{"compound": "PdSe(101) slab", "space_group": "P4₂/mmc", "system": "12.7-Å-thick slab", "method": "HSE06", "ionization potential [eV]": 5.65}
{"compound": "ordered Mg₀.₅Cd₀.₂₅Zn₀.₂₅Se(100) slab", "space_group": "I4̄2m", "system": "5.9-Å-thick slab", "method": "WC", "ionization potential [eV]": 5.89}
{"compound": "HfPtSi", "space_group": "Pnma", "system": "Sn replacing Si, 1/8 substitution", "method": "HSE06", "calculated HOMO-LUMO gap [eV]": 0.000}
{"compound": "Rb3RhH6", "space_group": "Fm-3m", "system": "(110) surface, 12.2 Å film", "method": "optB86b-vdW", "calculated electronic band gap [eV]": 1.55}
{"compound": "BaZn₃Ga₄", "space_group": "P4/mmm", "system": "Cd replacing Ga, 1/16 substitution", "method": "PBEsol", "average DOS within approximately ±0.4 eV of the Fermi level [states/eV per atom]": 0.402}
{"compound": "Mg₂BiN", "space_group": "R3̄m", "system": "neutral Mg-on-Bi antisite defect, supercell size: 28 atoms", "method": "SOGGA11", "average DOS within approximately ±0.4 eV of the Fermi level [states/eV per atom]": 0.152}
{"compound": "ScHf₂ZrN₄", "space_group": "P2/m", "system": "neutral vacant N site (next to 3 Hf, 1 Sc and 2 Zr), supercell size: 32 atoms", "method": "r²SCAN", "average outward breathing displacement of the defect's nearest neighbours [Å]": 0.049, "greatest distance moved by any host atom [Å]": 0.080}
{"compound": "Cs₂MoOBr₅(100) slab", "space_group": "I4mm", "system": "15.0-Å-thick slab", "method": "HSE06", "electron affinity χ [eV]": 4.28}